Ru2GaP in P4/mmm was studied in PET-MAD-S 1.6 (machine-learned potential), where its elastic tensor component C44 equals 64.22 GPa, its VRH Poisson's ratio equals 0.333, its longitudinal wave speed cL in a polycrystal equals 5.861 km/s, its polycrystalline transverse sound velocity equals 2.930 km/s and its Debye temperature from elastic wave velocities equals 417.5 K.

PtAl₆Si₂ in P-62m, #189 was studied in MACE-MPA-0 (machine-learned potential), where its elastic tensor component C44 equals 18.80 GPa, its VRH Poisson's ratio equals 0.395, its longitudinal wave speed cL in a polycrystal equals 5.246 km/s, its polycrystalline transverse sound velocity equals 2.183 km/s and its Debye temperature from elastic wave velocities equals 289.7 K.

Within PBEsol, Sc₃Pb in Pm-3m, #221 is found to have an elastic tensor component C44 of 34.56 GPa, a VRH Poisson's ratio of 0.315, a longitudinal wave speed cL in a polycrystal of 4.023 km/s, a polycrystalline transverse sound velocity of 2.091 km/s and a Debye temperature from elastic wave velocities of 246.2 K.

Within PET-OMAD-S (machine-learned potential), LaCuGa₆ in P4/mmm, #123 is found to have an elastic tensor component C44 of 34.43 GPa, a VRH Poisson's ratio of 0.339, a longitudinal wave speed cL in a polycrystal of 3.830 km/s, a polycrystalline transverse sound velocity of 1.890 km/s and a Debye temperature from elastic wave velocities of 240.0 K.

LiAgTaNbO6 in R3 was studied in PBEsol, where its elastic tensor component C44 equals 47.85 GPa, its highest Γ-point phonon frequency of the simulation cell equals 882.4 cm^-1, its alloy formation enthalpy from the R3 parent compounds LiAgTa₂O₆ and LiAgNb₂O₆ equals 1.336 meV atom⁻¹, its VRH Poisson's ratio equals 0.314, its longitudinal wave speed cL in a polycrystal equals 5.391 km/s and its polycrystalline transverse sound velocity equals 2.805 km/s.

Within N12, Cu₂TlGaSe₄ in I-42m, #121 is found to have an elastic tensor component C44 of 34.08 GPa, a VRH Poisson's ratio of 0.316, a longitudinal wave speed cL in a polycrystal of 3.748 km/s, a polycrystalline transverse sound velocity of 1.943 km/s and a Debye temperature from elastic wave velocities of 226.1 K.

Within PBEsol, NaLaRuH₆ in F-43m, #216 is found to have an elastic tensor component C44 of 34.10 GPa, a VRH Poisson's ratio of 0.258, a longitudinal wave speed cL in a polycrystal of 4.814 km/s, a polycrystalline transverse sound velocity of 2.749 km/s and a Debye temperature from elastic wave velocities of 415.8 K.

Ti₃MoCN₃ in R3m, #160 was studied in PET-MAD-S 1.6 (machine-learned potential), where its elastic tensor component C44 equals 162.1 GPa, its VRH Poisson's ratio equals 0.277, its longitudinal wave speed cL in a polycrystal equals 8.459 km/s, its polycrystalline transverse sound velocity equals 4.697 km/s and its Debye temperature from elastic wave velocities equals 727.7 K.